{"formula": "chalcopyrite MgSiP2", "sg": "I-42d", "case": "Nb substituting for Si, 1 in 10", "xc": "hybrid DFT (HSE06)", "computed HOMO-LUMO gap [eV]": 1.390, "total spin magnetic moment of the cell [μB]": 1, "highest spin magnetic moment among all atomic sites [μB]": 0.688}